formula  space group  functional  magnetization M [μB/atom]
Cs3Ba2Nb2O8  Cmcm  r²SCAN+rVV10  0.00